Rb3AlS3 (rubidium aluminum sulfide) (space group C2/m); r2SCAN+rVV10 shifted to the HSE06 gap; direct absorption onset at α = 1 μm⁻¹: 4.28 eV; computed excess of the optical onset over the energy gap: 0.45 eV; direct absorption onset at α = 10 μm⁻¹: 4.73 eV; 589 nm absorption coefficient due to k-conserving transitions: 0.00 per μm; ideal solar conversion efficiency of a 0.5 micron thick PV cell without phonon-assisted absorption: 0.0 %
YAcCo4B4 (yttrium actinium cobalt boride) (space group P4/mmm); r²SCAN; density of electronic states at εF: 0.38 per eV per atom